gas-phase dissociation As2⁺ → As⁺ + As, parent molecule: diarsenic by ωB97M-V//ωB97X-D3(BJ) (remark: not checked against measurements; an atom's spin-orbit lowering may be too small) => dissociation energy at 0 K 3.87 eV
clean Ru(0001) surface, methoxo(methyl)bis(methylcyclopentadienyl)hafnium adsorbed on a full inhibitor layer of butanethiol (bound by BuSH → C4H9S* + ½ H2; 5.7 per nm²), less one molecule per cell,, 1.57 nm² surface unit cell, gas-phase pressure of 10 Pa by transition-state theory on optB88-vdW//r²SCAN+rVV10 (remark: not checked against measurements; with estimated vibrations) => log10 of the fractional coverage of physisorbed or chemisorbed intact molecules in equilibrium with the gas at 250 °C, not counting reactions -6.1
amorphous InGaZnO4, O atom (bonded to 2 In and 1 Zn; 3.65 Å from the defect) at an O vacancy (charge +2; the missing O was bonded to 2 In and 1 Zn; nearest metals Zn at 2.1 Å, In at 2.2 Å, In at 2.4 Å, Ga at 3.1 Å and Ga at 3.4 Å) by DFT (r2SCAN) (remark: such values missed their lab check; a learned potential made the glass) => ¹⁷O C_Q 4.05 MHz, asymmetry parameter η of the electric field gradient tensor 0.62
a regular Ga-O bond near the interface of amorphous Al2O3 on amorphous In3GaZn2O8, 0.4 Å into the amorphous Al2O3 from interface 1, total charge 0, reaction: Ga-O + H2O → Ga-OH + H-O by HISS (remark: one path at one site in one model; not checked against measurements) => initial-state energy, EIS, with the lone neutral site and H2O in the gas phase as the energy zero -0.06 eV, energy at the top of the minimum-energy path relative to the unreacted neutral site and isolated H2O 0.75 eV
adsorbate-free AlN(10-10), reaction Be (adatom) + Al (top layer) → Be (top layer) + Al (adatom) (an adatom's exchange into the top layer), surface cell area 1.23 nm² by transition-state theory on ωB97M-V//r²SCAN+rVV10 (remark: not checked against measurements) => log10 of k in 1/s for the activated step at a temperature of 1100 °C 8.8, log10 of k in 1/s for the activated step at a temperature of 1350 °C 9.5, log10 of k in 1/s for the activated step at a temperature of 1600 °C 10.0
α-cristobalite SiO2(101) terminated by 4.9 non-geminal single silanol groups per nm², reaction O-SiMe3* + H → O-SiMe2(CH2)* + H2 (hydrogen abstraction by a radical; following O-H* + SiMe3(NMe2) → O-SiMe3* + HNMe2; the grafted Si is bonded to one O of the surface), surface cell area 1.63 nm² by transition-state theory on HSE06-D3(BJ)//r²SCAN+rVV10 (remark: not checked against measurements) => log10 of the rate in s⁻¹ per unoccupied site for gas-phase reactant at 1 Torr crossing the barrier at 100 °C 1.4, log10 of the rate in s⁻¹ per unoccupied site for gas-phase reactant at 1 Torr crossing the barrier at 200 °C 2.3, log10 of the rate in s⁻¹ per unoccupied site for gas-phase reactant at 1 Torr crossing the barrier at 300 °C 2.8, log10 of the rate in s⁻¹ per unoccupied site for gas-phase reactant at 1 Torr crossing the barrier at 400 °C 3.2
bare amorphous HfO2 substrate, aniline adsorbed, 1.19 nm² surface unit cell by HSE06-D3(BJ)//r²SCAN+rVV10 (remark: not checked against measurements; one patch of a glass that a learned potential made) => molecular adsorption energy (negative if bound) -2.30 eV
the gas-phase dissociative electron attachment e⁻ + TiCl(OMe) → Ti(OMe) + Cl⁻ by r²SCAN-D4//ωB97X-D3(BJ) (remark: not checked against measurements; a ground state's spin is unsure) => thermochemical threshold at 0 K 1.73 eV